Simulation summary

With DFT-r2SCAN, we obtain for Pd substituting for Ge (Pd_Ge) in tetragonal germanium dioxide a minimum Pd–O interatomic distance in charge state 0 of 1.96 Å, an off-centre displacement of the Pd atom at charge 0 of 0.00 Å, a minimum Pd–O interatomic distance in charge state -1 of 1.99 Å and an off-centre displacement of the Pd atom at charge -1 of 0.00 Å.
With DD-RSH-CAM, we obtain for Pd on Ba's site in rhombohedral BaTiO3 in R3m a minimum Pd–O interatomic distance in charge state +2 of 1.85 Å, an off-centre displacement of the Pd atom at charge +2 of 1.07 Å, a minimum Pd–O interatomic distance in charge state +1 of 1.91 Å, an off-centre displacement of the Pd atom at charge +1 of 1.35 Å, a minimum Pd–O interatomic distance in charge state 0 of 2.02 Å and an off-centre displacement of the Pd atom at charge 0 of 1.50 Å.